r2SCAN+rVV10 gives Sn4Zn4Te3Se5 (space group Cmm2) a calculated electronic band gap of 0.00 eV.